| compound | system | functional | remark | Si–C(leaving group) Wiberg bond index | IAO-derived charge of the silicon center [e] | IAO atomic charge on the departing C atom [e] |
|---|---|---|---|---|---|---|
| the second transition state in the aqueous oxidation of the Si-C bond of Si(OH)2F-CH2SiH3 (a cluster model of SiC or SiCO) by H2SO5 | 3 further explicit waters, etchant at 1 mol/L, its parts already together, multistep oxidation; at this point: C-O forms, Si-C breaks, O-O breaks and 2 H transfers | ωB97M-V/SMD//B3LYP-D4 | probably too high, as this functional overestimates saddles with a long O-O bond | 0.51 | 1.90 | -0.99 |
| second transition state in the aqueous cleavage of the Si-C bond of Si(OH)3-CH2F (a cluster model of a low-k film, as made or after a plasma) by HF2⁻ | 3 further explicit waters, etchant at 1 mol/L, associative path; at this point: Si-C breaks and H transfer | ωB97M-V/SMD//B3LYP-D4 | - | 0.31 | 1.88 | -0.42 |